Simulation summary

Within r²SCAN, from the optical spectrum, TmCuAsO (space group P4/nmm) is found to have a conduction-electron plasma energy of 3.74 eV.
Zn2Ge3O8 (space group P4332) was studied in r2SCAN, where its orientation-averaged dn/dp equals -1.77 10⁻³ per GPa, its stress-optical constant C_max equals 4.19 per TPa, its maximum acousto-optical figure of merit n⁶p²/(ρv³) for longitudinal sound waves equals 1.16 10⁻¹⁵ s³/kg and its maximum Brillouin figure of merit n⁷p²/(ρv) equals 7.1 10⁻⁹ m² s/kg.
HfNb11In2Sb2 (space group Fmm2, orthorhombic) was studied in r2SCAN, where its mass density equals 9.23 g/cm3, its E_hull (compound itself excluded from the hull) equals 40 meV per atom, its atomization energy per atom equals 5.63 eV atom⁻¹ and its density of states at the Fermi level equals 1.39 per eV per atom.
Within r2SCAN, the Ba3Au4Ga4 (107) surface (space group Immm, orthorhombic) is found to have a surface energy γ of 0.65 J/m^2.
CrGeMoO6 (space group P4_2nm, tetragonal) was studied in r²SCAN+U, where its formation energy from the elements equals -2.08 eV atom⁻¹.
Within r2SCAN, Sc2PS (space group P4/mmm, tetragonal) is found to have an average volume per atom of 18.2 Å³ per atom.
Within PBEsol, Ni3CuGe2 (space group P6/mmm) is found to have a net magnetization of 0.00 μB/atom.
the CO2 (211) surface (space group Pa-3, cubic) was studied in r²SCAN+rVV10, where its surface energy γ equals 0.15 J/m^2.